We ran SevenNet-0 (machine-learned potential) on Fe₂CoNi [P6̄m2] and found that its heat of formation is 0.0 eV per atom.

When GeScBiTe₄ [Cccm] is calculated with PET-OMat-S (machine-learned potential), the heat of formation is -0.4 eV per atom.

We ran LDA on copper dichloride [Fm3̄m] and found that its heat of formation is -0.3 eV per atom. Experimentally, CuCl2 (C2/m) has a formation enthalpy of -220.1 kJ/mol, or -0.7604 eV/atom (298 K).

When BaNCSCl [P2₁/m] is calculated with PBE, the heat of formation is -1.2 eV per atom.

We ran PBEsol on CoPt₂Si₆ [Immm] and found that its heat of formation is -0.5 eV per atom.

We ran PET-OMat-S (machine-learned potential) on Co₄HfVSi₄ [Cmmm] and found that its heat of formation is -0.6 eV per atom.

When W2RuIrO8 [Cmm2] is calculated with PBEsol, the heat of formation is -1.5 eV per atom.

We ran LDA on ScB₅N₆ [R32] (remark: doubtful: it includes the strain energy of another functional's geometry) and found that its heat of formation is -1.3 eV per atom.

When Sn₃AlN [Pm3̄m] is calculated with LAK, the heat of formation is 0.8 eV per atom.

When arsenic anhydride [Fdd2] is calculated with PBE+D3, the heat of formation is -0.7 eV per atom. As measured, As2O5 (P212121) has a formation enthalpy of -217.9 kcal/mol (291 K).

When Hf₂ZrNbO₈ [P2] is calculated with SCAN (remark: doubtful: it includes the strain energy of another functional's geometry), the heat of formation is -3.5 eV per atom.

We ran SevenNet-0 (machine-learned potential) on TaZrCN [R3m] and found that its heat of formation is -1.1 eV per atom.